Calculated properties

Within transition-state theory on ωB97M-V//r2SCAN+rVV10, HfI4 adsorbed on a full inhibitor layer of butylphosphonic acid (bound by BuPO3H2 + OH* → PC4H10O3* + H2O; 3.4 per nm²) on a-SiO2 with a surface OH coverage of 4.1 per nm² (in-plane cell area 1.45 nm²) (remark: not checked against measurements; one patch of a glass that a learned potential made; the slab has a lower form; with estimated vibrations) is found to have a Arrhenius activation energy of molecular desorption (250 °C) of 2.13 eV, a log10 of the rate constant of molecular desorption in s⁻¹ (150 °C) of -7.4, a log10 of the rate constant of molecular desorption in s⁻¹ (250 °C) of -2.6 and a log10 of the rate constant of molecular desorption in s⁻¹ (350 °C) of 0.7.

Within transition-state theory on HSE06-D3(BJ)//r2SCAN+rVV10, RuO4 adsorbed on a full inhibitor layer of butylamine (bound by BuNH2 → C4H11N*; 1.7 per nm²), less one molecule per cell, on amorphous Si3N4 surface with 4.3 NH2 nm⁻² and 4.3 NH nm⁻² (in-plane cell area 1.16 nm²) (remark: not checked against measurements; a better pose may have been missed; one patch of a glass that a learned potential made; the adsorbed precursor is ionized, so this holds only at about one per cell; the slab has a lower form; with estimated vibrations) is found to have a Arrhenius activation energy of molecular desorption (250 °C) of 0.68 eV, a log10 of the rate constant of molecular desorption in s⁻¹ (150 °C) of 7.3, a log10 of the rate constant of molecular desorption in s⁻¹ (250 °C) of 8.8 and a log10 of the rate constant of molecular desorption in s⁻¹ (350 °C) of 9.9.

Within transition-state theory on r2SCAN+rVV10, tricarbonyl(2,3-dimethylbutadiene)ruthenium adsorbed on a full inhibitor layer of aniline (bound by aniline → C6H6N* + ½ H2; 1.9 per nm²), less one molecule per cell, on clean (0001) surface of ruthenium (in-plane cell area 1.57 nm²) (remark: not checked against measurements; with estimated vibrations) is found to have a Arrhenius activation energy of molecular desorption (250 °C) of 4.32 eV, a log10 of the prefactor of molecular desorption in s⁻¹ (250 °C) of 19.8, a log10 of the rate constant of molecular desorption in s⁻¹ (150 °C) of -31.7, a log10 of the rate constant of molecular desorption in s⁻¹ (250 °C) of -21.9 and a log10 of the rate constant of molecular desorption in s⁻¹ (350 °C) of -15.2.

Within transition-state theory on r2SCAN+rVV10, HfCl4 adsorbed on a full inhibitor layer of butanoic acid (bound by nPrCOOH → C4H7O* + O* + ½ H2; 4.0 per nm²), less one molecule per cell, on clean (110) surface of tungsten (in-plane cell area 1.48 nm²) (remark: not checked against measurements; with estimated vibrations) is found to have a Arrhenius activation energy of molecular desorption (250 °C) of 2.02 eV, a log10 of the prefactor of molecular desorption in s⁻¹ (250 °C) of 18.3, a log10 of the rate constant of molecular desorption in s⁻¹ (150 °C) of -5.7, a log10 of the rate constant of molecular desorption in s⁻¹ (250 °C) of -1.1 and a log10 of the rate constant of molecular desorption in s⁻¹ (350 °C) of 2.0.